Q: What does revTPSS give for Al<sub>5</sub>Ir<sub>2</sub>Nb (I4/mmm, No. 139)?
A: The calculated band gap is 0.00 eV.

Q: What does rVV10 give for MoVPt2Se8 (P2/m)?
A: The calculated band gap is 0.00 eV.

Task: estimate the BEEF-vdW result for Au<sub>3</sub>AgPt<sub>2</sub>Cr<sub>2</sub> (Fmmm, No. 69).
Answer: calculated band gap 0.00 eV

Q: What does DFT-HSE06 give for silver antimony sulfide (Pnma, No. 62) (-0.5% isotropic strain within the (010) plane)?
A: The calculated band gap is 1.96 eV.
Experimentally, unstrained AgSbS2 (phase not stated) has a band gap of 1.72 eV.

Task: estimate the MS2 result for Al<sub>3</sub>NiPt<sub>2</sub>Hf<sub>3</sub> (P-62m, No. 189) (+1.6% [0001] uniaxial strain).
Answer: calculated band gap 0.00 eV

Task: estimate the HSEsol result for sanmartinite (zinc tungstate) (+1% [001] uniaxial strain).
Answer: calculated band gap 4.38 eV

Q: What does B1WC give for Bi<sub>2</sub>AcLi<sub>2</sub>Na (P-3m1, No. 164) (at the lattice parameters of NaLi<sub>2</sub>AcSb<sub>2</sub>)?
A: The calculated band gap is 0.79 eV.

Q: What does DFT-HSE06 give for AlIr<sub>7</sub> (Fm-3m, No. 225)?
A: The calculated band gap is 0.00 eV.